{"formula": "Ca6Ag2SbTe9", "sg": "P-31m, trigonal", "xc": "DFT-r2SCAN", "density [g/cm³]": 5.13, "energy above competing phases [meV/atom]": 103, "cohesive energy [eV/atom]": 3.51, "states at Fermi level [per eV per atom]": 0.62}
{"formula": "BaAl2C2", "sg": "I4/mmm, tetragonal", "case": "(001) face", "xc": "DFT-r2SCAN", "work function [eV]": 1.75}
{"formula": "Sc2Pd6B", "sg": "R-3m, rhombohedral", "case": "(10-11) face", "xc": "DFT-r2SCAN", "work function [eV]": 4.75}
{"formula": "Zn3In2GaAs3Te3", "sg": "Pmm2", "xc": "G0W0 with spin-orbit coupling", "calculated band gap [eV]": 1.18}
{"formula": "ZrWMo", "sg": "Imma, orthorhombic", "xc": "DFT-PBEsol", "bulk modulus [GPa]": 214}
{"formula": "ordered PbZr0.75Ti0.25O3", "sg": "Pm, monoclinic", "case": "(100) face", "xc": "DFT-r2SCAN", "surface energy [J/m2]": 0.94}
{"formula": "CuBe3AlO5", "sg": "R-3m", "xc": "DFT-r2SCAN", "formation energy [eV/atom]": -2.70}
{"formula": "Ni7Pd2", "sg": "Immm, orthorhombic", "xc": "DFT-r2SCAN", "largest atomic moment [μB]": 0.97, "magnetisation [T]": 0.68, "size of the spin polarisation at Fermi level [%]": 70, "lead of parallel spins over the best other order [meV per magnetic atom]": 43}
{"formula": "Fe4AlSb2", "sg": "I4/mcm, tetragonal", "xc": "DFT-r2SCAN", "volume [Å³/atom]": 15.7}
{"formula": "tungsten sulfoselenide", "sg": "Pnnm, orthorhombic", "xc": "the study of doping limits (r2SCAN+rVV10, against HSE06's band edges)", "n-type doping limit below the conduction-band bottom [eV]": -1.03}
{"formula": "CsZnP", "sg": "P6_3/mmc, hexagonal", "xc": "DFT-r2SCAN", "formation energy [eV/atom]": -0.53}
{"formula": "ScZrCo2Si2", "sg": "Pmn2_1, orthorhombic", "xc": "DFT-r2SCAN", "density [g/cm³]": 5.83, "energy above competing phases [meV/atom]": -6, "cohesive energy [eV/atom]": 5.56, "states at Fermi level [per eV per atom]": 0.23}
{"formula": "BaZn3O4", "sg": "P21/m", "xc": "HSEsol", "volume [Å³/atom]": 15.1}
{"formula": "Nb4Ru4Si7", "sg": "I4/mmm, tetragonal", "xc": "DFT-r2SCAN", "volume [Å³/atom]": 14.4}
{"formula": "CaY4Ge4Te", "sg": "Pmmn, orthorhombic", "xc": "DFT-r2SCAN", "volume [Å³/atom]": 24.5}
{"formula": "GdUO4", "sg": "I4_1/amd, tetragonal", "xc": "DFT-r2SCAN", "volume [Å³/atom]": 12.9}
{"formula": "lanthanum cerate", "sg": "Fd-3m, cubic", "xc": "DFT-r2SCAN", "electronic permittivity": 4.99}
{"formula": "PaOI3", "sg": "C2/m, monoclinic", "case": "(10-1) face", "xc": "r2SCAN+rVV10", "surface energy [J/m2]": 0.13}
{"formula": "orthorhombic barium metasilicate", "case": "nitrogen substituting for oxygen", "xc": "r2SCAN, against HSE06's band edges", "defect's donor level, below the conduction-band bottom [eV]": 5.60, "defect's acceptor level, above the valence-band top [eV]": 2.35, "depth of N's deepest level [eV]": 2.35}
{"formula": "Hf3Be5Si", "sg": "P-6m2", "xc": "DFT-r2SCAN", "formation energy [eV/atom]": -0.39}
{"formula": "Co2Cr3O12", "sg": "Ia-3d, cubic", "case": "spin-unpolarized", "xc": "DFT-r2SCAN", "formation energy [eV/atom]": -1.53}
{"formula": "Fe3CoAl4", "sg": "P4/mmm, tetragonal", "xc": "DFT-r2SCAN", "shear modulus [GPa]": 99, "Young's modulus [GPa]": 243}
{"formula": "LiNiAl2", "sg": "P6_3/mmc, hexagonal", "case": "(10-10) face, spin-unpolarized", "xc": "DFT-r2SCAN", "work function [eV]": 3.36}
{"formula": "InGaTe3", "sg": "Cc", "xc": "derived from a search for surface states (r2SCAN)", "share of the crystal's semilocal gap that the face keeps [%]": 80}
{"formula": "KB4O6", "sg": "R-3, rhombohedral", "xc": "DFT-r2SCAN", "shear modulus [GPa]": 33, "Young's modulus [GPa]": 82}
{"formula": "ordered Hf0.125Ti0.875", "sg": "P-6m2, hexagonal", "case": "slab: large", "xc": "DFT-r2SCAN", "adsorption energy of Cl by r2SCAN [eV]": -3.05, "adsorption energy of OH by r2SCAN [eV]": -2.96, "adsorption energy of Cl less that of OH by r2SCAN [eV]": -0.09}
{"formula": "ZrCuSi", "sg": "Pnma, orthorhombic", "case": "(102) face", "xc": "DFT-r2SCAN", "surface energy [J/m2]": 2.04}
{"formula": "Sc(SH)S", "sg": "P3m1, trigonal", "case": "(0001) face", "xc": "DFT-r2SCAN", "remark": "may be polar", "surface energy [J/m2]": 0.35}
{"formula": "HfGa", "sg": "Cmcm, orthorhombic", "case": "(111) face", "xc": "DFT-PBEsol", "work function [eV]": 4.49}
{"formula": "Na2AgAs", "sg": "Pnma", "xc": "DFT-HSE06", "calculated least direct gap [eV]": 1.43}
{"formula": "ordered MgSn0.25Ge2.75Se6", "sg": "P312, trigonal", "xc": "DFT-r2SCAN", "density [g/cm³]": 4.79, "energy above competing phases [meV/atom]": 50, "cohesive energy [eV/atom]": 3.33}
{"formula": "Sn2SF2", "sg": "I4/mmm, tetragonal", "xc": "DFT-HSE06", "calculated band gap [eV]": 0.58}